Computed values

harmonic transition-state theory on optB88-vdW//rev-vdW-DF2 gives the reaction AlCpCl* → Al(Cp)* + Cl* on Al/Sc-terminated Al3Sc(111) (remark: the same calculation in rev-vdW-DF2 missed its lab check on barriers) a log10 of the forward rate constant in s⁻¹ (200 °C) of 10.6, a log10 of the forward rate constant in s⁻¹ (300 °C) of 11.0, a log10 of the forward rate constant in s⁻¹ (400 °C) of 11.3 and a log10 of the backward rate constant in s⁻¹ (300 °C, per site at unit coverages) of 10.6.

HSE06 on r2SCAN geometries gives an O atom (bonded to 3 In and 1 Ga at 1.94 to 2.55 Å) in a-In–Ga–Zn–O with cation ratio In:Ga:Zn = 4:1:1 (quenched sample no. 4, free of defects) (remark: such values missed their lab check; a learned potential made the glass) a quadrupole coupling C_Q of ¹⁷O of 3.16 MHz.

GGA-PBEsol gives the 180° domain wall on (110) in tetragonal BaTiO3 (at -3% biaxial strain across the polar axis) (remark: the same calculation in r2SCAN+rVV10 missed its lab check) a wall width 2ξ of a tanh profile of 3.0 Å.

ωB97M-V//ωB97X-D3(BJ) predicts that the pre-reaction adduct for gas-phase formation of H$_2$O and Si(OSiH$_3$)$_3$(OCH$_2$CH$_3$) from CH$_3$CH$_2$OH and Si(OH)(OSiH$_3$)$_3$ (singlet; second reactant: a molecular model of a lone silanol; surface modeled: silica) (remark: not checked against measurements) has an enthalpy at 298 K relative to the separated reactants of -35.6 kJ/mol.

HSE predicts that NbPS in Immm (r²SCAN geometry, a < b < c setting) has a ballistic conductance per area (across the (001) plane) of 0.124 ×10¹⁵ S/m², a ballistic conductance per area (across the (100) plane) of 0.296 ×10¹⁵ S/m², a ballistic conductance per area (across the (010) plane) of 0.298 ×10¹⁵ S/m², a ballistic conductance per area (across the (110) plane) of 0.310 ×10¹⁵ S/m², a ballistic conductance per area (across the (101) plane) of 0.288 ×10¹⁵ S/m² and a ballistic conductance per area (across the (011) plane) of 0.287 ×10¹⁵ S/m².

HSE06 on r2SCAN geometries predicts that an H atom (of a hydroxyl; nearest O at 1.000 and 1.66 Å; its O has In at 2.19 Å (which has 7 O), In at 2.29 Å (4 O), In at 2.43 Å (5 O)) at interstitial H (charge -1; as a hydroxyl; nearest metals In at 2.5 Å, Zn at 2.6 Å, In at 2.7 Å, In at 2.9 Å and In at 2.9 Å) in indium zinc oxide (amorphous, 2 In per 1 Zn) (remark: such values missed their lab check, which had only other elements; a learned potential made the glass; it may ionize in a larger cell; metals trap two of the electrons, and in HSE06 such forms are almost never as stable as charge +1; includes a lasting rearrangement of the glass) has a quadrupole coupling C_Q of ²H of 0.197 MHz and a field-gradient asymmetry η of 0.03.

transition-state theory on rev-vdW-DF2//r2SCAN+rVV10 predicts that the reaction Hf(OiPr)4 → C12H27HfO4* + H* (by C-H scission; Hf(OiPr)4 = tetraisopropoxohafnium) at a full inhibitor layer of aniline (bound by aniline → C6H6N* + ½ H2; 5.4 per nm²), less one molecule per cell, on clean copper (111) surface (1.48 nm² periodic slab, gas held at 10 Pa) (remark: not checked against measurements; assumes that the H is carried off; with estimated vibrations) has a log10 of the net rate per site in s⁻¹, ignoring competing reactions (150 °C) of -17.7, a log10 of the net rate per site in s⁻¹, ignoring competing reactions (250 °C) of -15.1 and a log10 of the net rate per site in s⁻¹, ignoring competing reactions (350 °C) of -13.3.

GGA-PBEsol predicts that the Σ19 (32-50) twin boundary in WC-type WC (remark: not checked against measurements) has a work of separation of 4.82 J/m².

HSE06-D3//r2SCAN+rVV10 gives CO$_2$ on clean amorphous InGaZnO$_4$ (molecular adsorption, coverage 0.86 nm⁻²) (remark: not checked against measurements; one small patch, and a learned potential made the glass; a bond of the surface opens) an adsorption energy (negative if bound) of -1.34 eV.

ωB97M(2)//PBE0-D3(BJ) gives the gas-phase reaction Rh(Me-amd)(cod) → Rh(Me-amd) + cod (Me-amd: N,N'-dimethylacetamidinato, cod: 1,5-cyclooctadiene) (remark: not checked against measurements; a ground state's spin is unsure) a bond dissociation enthalpy at 298 K of 399.5 kJ/mol.

r²SCAN gives an In atom (bonded to 5 O; to 6 O without the defect; 3.58 Å from the defect) at interstitial H (charge +1; as a hydroxyl; nearest metals In at 2.5 Å, In at 2.6 Å, In at 2.8 Å, In at 2.9 Å and In at 2.9 Å) in indium gallium oxide (amorphous, 3 In per 1 Ga) (remark: such values missed their lab check, which had only other elements; a learned potential made the glass) a quadrupole coupling C_Q of ¹¹⁵In of -155 MHz and a field-gradient asymmetry η of 0.63.

r2SCAN+rVV10 gives HfO$_2$:Ca (Pca2₁, 6.25% cation-site substitution, 3.12% of O sites vacant for charge balance) ((001) film, ε$_{xx}$ = ε$_{yy}$ = +2%, single SQS cell (Hf$_{30}$Ca$_2$O$_{62}$)) an effective coordination number of Ca of 5.9, a mean bond length of Ca of 2.324 Å, an effective coordination number of Hf of 6.4, a mean bond length of Hf of 2.135 Å, an effective coordination number of O of 3.3 and a mean bond length of O of 2.140 Å.

HSE06 on r2SCAN+rVV10 geometries gives a free-standing (100) film of 6 cation layers cut from monoclinic (P21/c) HfO2 (at +3% biaxial strain, bare) (remark: not checked against measurements; the k-mesh can miss a band edge) an electron affinity (from the bulk band edge, mean of both faces) of 3.17 eV.

PBE0-D3(BJ)//ωB97X-D3(BJ) predicts that the reaction RuBr(CO)$_4$(g) + e⁻ → RuBr(CO)$_3$⁺(g) + CO(g) + 2e⁻ (remark: not checked against measurements) has a thermochemical threshold energy at 0 K of 9.15 eV.

r2SCAN+rVV10//rev-vdW-DF2 gives the reaction Si(CH3)2(N(CH3)2)* → N(CH3)2* + Si(CH3)2* on W(110) (remark: the same calculation in rev-vdW-DF2 missed its lab check) an activation barrier from the adsorbed reactant of 0.73 eV.

optB88-vdW//r2SCAN+rVV10 gives the reaction [C2H3O2]* + Ru(cymene)(chd) → [C2H3O2]Ru(cymene)* + chd (Ru(cymene)(chd) = (1,3-cyclohexadiene)(p-cymene)ruthenium) at a full inhibitor layer of acetic acid (bound by AcOH → C2H3O2* + ½ H2; 7.6 per nm²), less one molecule per cell, on bare Ru(0001) (1.57 nm² cell) (remark: not checked against measurements; a spectator ligand has slipped on or left its metal; an unconfirmed saddle) a transition-state energy (relative to the separated reactants) of 1.96 eV and an activation barrier (from the adsorbed state) of 2.69 eV.